CaMn2NP (100) (Cmcm) (film thickness 7.1 Å) was studied in DFT-HSE06, where its work function φ equals 3.11 eV.